DFT results

In2Al2NP3 (space group P3m1)
functional: GGA-PBEsol
lowest optical phonon at the zone centre (negative if imaginary): 56.34 cm⁻¹

Mg₂CdTe₃ (space group No. 36)
functional: WC
formation energy: -0.66 eV per atom

Ta₃S₂ (space group No. 139)
functional: rVV10
remark: without LO-TO splitting
highest zone-center phonon frequency: 294 cm⁻¹

Zr₃PtAl₃Si₂ (space group No. 189)
functional: r²SCAN
formation energy: -0.86 eV per atom

VTaC (space group No. 160)
functional: DFT-LDA
volume: 12.1 Å³ per atom

K2Mg2PSb (space group P4mm)
functional: GGA-PBEsol
volume: 27.9 Å³ per atom

TaAl2 (space group P4/nmm)
functional: PET-OMAD-S (machine-learned potential)
volume: 17.3 Å³ per atom

K2Sn2Se5O (space group P1)
functional: GGA-PBEsol
remark: doubtful: it relaxed to a cell whose proportions differ from the given one's by over 8%
volume: 29.8 Å³ per atom

W₂CrSe₄Te₂ (space group No. 156), under uniaxial strain of -2.4% in the [0001] direction
functional: r²SCAN+rVV10
remark: not the ground state; doubtful; without LO-TO splitting
highest zone-center phonon frequency: 350 cm⁻¹

BaSbAsBi (space group Cm)
functional: PET-OMat-S (machine-learned potential)
shear modulus (Hill average): 8.56 GPa
Young's modulus (Hill average): 23.08 GPa
highest zone-centre vibration of the computed cell: 182.2 cm⁻¹
energy of mixing from BaAs2Bi and BaSb2Bi in the C2/m structure: 7.514 meV/atom
Poisson's ratio (Hill average): 0.348
longitudinal speed of sound in a polycrystal: 2.398 km/s

Mg₂HgZn₅Se₈ (space group No. 156), in the Mg₂HgZn₅S₈ lattice
functional: HSE
theoretical smallest direct gap: 1.917 eV

potassium metaborate (KBO₂) (space group No. 122)
functional: r²SCAN
formation energy: -2.25 eV per atom
measured: KBO2 (R-3c): formation enthalpy -981.6 kJ/mol, or -2.543 eV/atom (298.15 K)